Simulation summary

At the r2SCAN meta-GGA level, a neutral Si vacancy defect (Vac_Si) (site 4 of 5) in NiCo2HfSi5 in P3m1, trigonal (36 atoms/cell) shows an electronic density of states near the Fermi level (within about 0.4 eV) of 0.329 states/eV per atom.
At the optB88-vdW level, As at the Te position (As_Te) in Nb2Se3Te in P-6m2, hexagonal (substituted fraction x = 1/6) shows an electronic density of states near the Fermi level (within about 0.4 eV) of 0.785 states/eV per atom.
At the WC level, Co13V3 in Amm2, orthorhombic (remark: doubtful) shows an electronic density of states near the Fermi level (within about 0.4 eV) of 1.266 states/eV per atom and a maximum local spin moment of 1.300 μ_B.
According to r2SCAN meta-GGA, ZnPdPtSc in I-4m2, tetragonal has an electronic density of states near the Fermi level (within about 0.4 eV) of 0.388 states/eV per atom.
According to OFR2, the neutral Mg self-interstitial (Mg_i) in ZnRh2Mg2 in P4/mbm, tetragonal (40 atoms/cell) has an electronic density of states near the Fermi level (within about 0.4 eV) of 0.390 states/eV per atom.
According to DFT (PBEsol), a neutral Pd-on-V antisite in Ti2VPd9 in P4/mmm (48-atom cell) has an electronic density of states near the Fermi level (within about 0.4 eV) of 0.595 states/eV per atom, a spin polarization near the Fermi level of 23.86 %, a M_tot per cell of 1.624 μ_B and a maximum local spin moment of 1.103 μ_B.
According to r2SCAN meta-GGA, neutral antisite Mg on the Ta sublattice (Mg_Ta) in Ir4TaMg3 in P4/mmm, tetragonal (32 atoms/cell) has an electronic density of states near the Fermi level (within about 0.4 eV) of 0.338 states/eV per atom.
According to r2SCAN meta-GGA, C at the N position (C_N) (site 1 of 3) in Nb5ZrN6 in P-6m2, hexagonal (substituted fraction x = 1/24) has an electronic density of states near the Fermi level (within about 0.4 eV) of 0.241 states/eV per atom.
At the DFT (PBEsol) level, a neutral Hf vacancy defect (Vac_Hf) in InZr3Hf3 in P6_3/m, hexagonal (28 atoms/cell) shows an electronic density of states near the Fermi level (within about 0.4 eV) of 1.041 states/eV per atom.
At the HSE06 hybrid DFT level, Cu at the Pd position (Cu_Pd) in In4Pd3Pt in R3, rhombohedral (substituted fraction x = 1/12) (remark: doubtful) shows an electronic density of states near the Fermi level (within about 0.4 eV) of 0.172 states/eV per atom.
According to HSE06 hybrid DFT, neutral antisite Nb on the Ti sublattice (Nb_Ti) (site 1 of 3) in Ti3NbO8 in Pmm2, orthorhombic (24 atoms/cell) has an electronic density of states near the Fermi level (within about 0.4 eV) of 0.326 states/eV per atom.
At the DFT (PBEsol) level, a neutral Ag vacancy (next to 7 Ag, 1 Ga and 4 Sn) in Ag4GaSn in C2/m (24-atom cell) shows an electronic density of states near the Fermi level (within about 0.4 eV) of 0.285 states/eV per atom.